Calculated properties

[derived from HSE06, and from the study of self-trapping (r2SCAN, with the carrier's self-interaction removed), with any spin-orbit correction] zincospiroffite (O8Te3Zn2): calculated band gap (including any spin-orbit correction) minus the self-trapped electron level depth = 2.00 eV